GGA-PBE run on hexagonal LiCu₅ in No. 191 finished: energy of formation = 0.03 eV per atom
GGA-PBE run on rhombohedral Au₃Cu₃Sn₂ in No. 166 finished: energy of formation = 0.03 eV per atom
PET-OMAD-S (machine-learned potential) run on trigonal Pb₃C₂Ge in No. 156 finished: energy of formation = 1.16 eV per atom
DFT-LDA run on trigonal MoFeNi in No. 156 (remark: doubtful: it includes the strain energy of another functional's geometry) finished: energy of formation = 0.22 eV per atom
DFT-LDA run on MgCdZn4S6 in R3m finished: energy of formation = -0.94 eV per atom
GGA-PBEsol run on orthorhombic Zr₂CN in No. 62 finished: energy of formation = -1.32 eV per atom
GGA-PBEsol run on orthorhombic SrCaTi₂O₆ in No. 63 finished: energy of formation = -3.26 eV per atom
GGA-PBEsol run on monoclinic TaAsO in No. 14 finished: energy of formation = -1.30 eV per atom
GGA-PBEsol run on Sr2ZrPbO6 in P4/mmm finished: energy of formation = -2.53 eV per atom
GGA-PBE run on tetragonal Co₃Pt₂Cu₂ in No. 139 finished: energy of formation = -0.05 eV per atom
MACE-MPA-0 (machine-learned potential) run on tetragonal SnAl₄ in No. 139 finished: energy of formation = 0.10 eV per atom
PW91 run on orthorhombic Zn₃O₂Te in No. 44 (remark: doubtful: it includes the strain energy of another functional's geometry) finished: energy of formation = -0.97 eV per atom